Simulation summary

Task: estimate the r2SCAN result for MgPbTeO$_6$ (P312).
Answer: magnetic moment 0.0 Bohr magnetons per atom

Task: estimate the r2SCAN result for Mo$_2$CH (P4/mmm).
Answer: magnetic moment 0.0 Bohr magnetons per atom

Q: What does r2SCAN give for the praseodymium nickel silicide PrNi$_2$Si$_2$ (I4/mmm) (remark: 4f moments left out)?
A: The magnetic moment is 0.0 Bohr magnetons per atom.

Task: estimate the r2SCAN result for MgPtCd$_2$ intermetallic (Fm-3m).
Answer: magnetic moment 0.0 Bohr magnetons per atom